PBE+D3(BJ) gives MoSeTe [P63mc] an elastic constant C13 of 15.60 GPa, an elastic constant C33 of 72.17 GPa, an elastic constant C44 of 27.35 GPa and a Poisson's ratio (Hill average) of 0.191. DFT (PBEsol) predicts that Ca3PCl3 perovskite (shear strain of +1.2% between the [110] and [001] directions) has a calculated band gap of 1.62 eV. DFT (PBEsol) gives Hf3GeO8 [P2/m] (at 3 GPa) a calculated smallest direct gap of 2.425 eV. MACE-MPA-0 (machine-learned potential) gives In2PAs [P-4m2] a bulk modulus of 61 GPa. DFT (PBE) gives TaSi [Cmmm] a bulk modulus of 180 GPa. DFT (PBEsol) predicts that AlGa2As2Sb [Imm2] (+2.25% [100] uniaxial strain) has a volume of 25.1 Å³/atom. DFT (PBE) gives LiNaS2 [P3m1] (P3m1 ordered phase, 50% dissimilar pairs) a lattice constant a of 4.268 Å, a lattice constant c of 10.03 Å, a density of 1.974 g/cm³ and a mean distance to the nearest neighbour of 2.470 Å. DFT (PBEsol) predicts that AlB2N2P [Cm] (remark: doubtful: it includes the strain energy of another functional's geometry) has an energy of formation of -0.53 eV/atom. GFN1-xTB (tight binding) predicts that SnSi4C5 [R3m] ((10-10) in-plane biaxial strain of +1.5%) has a volume of 11.9 Å³/atom. DFT (PBE) gives W4Se7S [Cm] (remark: doubtful) a mean electron mass of 0.46 m_e. PET-OMat-S (machine-learned potential) gives MnHgTe2 [P-4m2] (remark: not the ground state) a volume of 34.1 Å³/atom. DFT (PBE) predicts that NbSiC2 [P63mc] (P = 16 GPa) has a lattice constant a of 3.149 Å, a lattice constant c of 10.76 Å, a density of 5.211 g/cm³, a mean distance to the nearest neighbour of 1.917 Å, a shortest distance from Nb to its first shell of neighbours of 2.013 Å and a longest distance from Nb to its first shell of neighbours of 2.149 Å. GW (G₀W₀@PBE) predicts that fluorite PbF2 (P = 2.5 GPa) has a calculated band gap of 6.41 eV. As measured, PbF2 (cubic, Fm-3m) at ambient pressure has a band gap of 5.0 eV. DFT (LDA) gives Cu2InGaSe4 [I-4] (+3% shear strain between [001] and [100]) an energy relative to the unstrained cell of 2.370 meV/atom and a shear stress of 1.147 GPa. r2SCAN+rVV10 gives AlCuAu2 [I-4m2] an energy of formation of -0.25 eV/atom. HSE06@PBE gives InP [R-3m] a calculated smallest direct gap of 1.231 eV. When InP (cubic (-43m), F-43m) is measured, the band gap is 1.35 eV. DFT (PBE) gives Al2GaN3 [P63mc] (shear strain of +1.8% between the [1-100] and [0001] directions) a mean distance to the nearest neighbour of 1.916 Å, a shortest distance from N to its first shell of neighbours of 1.910 Å and a longest distance from N to its first shell of neighbours of 1.988 Å. DFT (PBEsol) gives InN [F-43m] (-1.5% uniaxial strain along [110]) an energy relative to the unstrained cell of 1.647 meV/atom and a uniaxial stress, positive in tension of -2.215 GPa. DFT (LDA) predicts that α-SnO ((100) in-plane biaxial strain of +1.6%) (remark: without LO-TO splitting) has a top optical phonon of 470 cm-1. WC predicts that Co6NbW [P-6m2] (remark: doubtful: it includes the strain energy of another functional's geometry) has an energy of formation of -0.19 eV/atom. DFT (PBE) gives ilmenite CoSnO3 [R-3] (on the lattice of MnSnO3) a calculated band gap of 0.00 eV. DFT (PBE) gives wurtzite BeO [P63mc] (+3% [11-20] uniaxial strain) an energy relative to the unstrained cell of 6.847 meV/atom and a uniaxial stress, positive in tension of 10.65 GPa. r2SCANh predicts that GaIn3Se2S2 [P3m1] has a calculated smallest direct gap of 1.608 eV. DFT (LDA) gives ZnHg2Cd2Te5 [R3m] a volume of 32.4 Å³/atom.